Simulation summary

Within optB88-vdW//rev-vdW-DF2, C* on Ru(0001) with 3.9 pre-adsorbed C* per nm² (in-plane cell area 1.02 nm²) (remark: the same calculation in rev-vdW-DF2 missed its lab check on clean surfaces; the layer rearranges into a higher form than its reference, and a lower one may exist; the search may have missed a lower arrangement of the layer) is found to have a formation energy referenced to gas-phase CH4 and H2 of 2.02 eV and a change in adsorbate binding energy from the clean surface (positive = weakened, negative = strengthened) of 0.87 eV.